tetragonal TiSrO3 (I4/mcm, No. 140), substitutional Cr on the Ti site (Cr(Ti)), charge -1, spin 3/2, about C1 symmetry, nucleus: Cr with 6 O at 1.97 to 1.99 Å, part of the defect and with the most spin
functional: HSE06
remark: not checked against measurements; some of the distortion may be the host's own; its structure isn't quite that of the measured centre
⁵³Cr quadrupole coupling constant: 0.62 MHz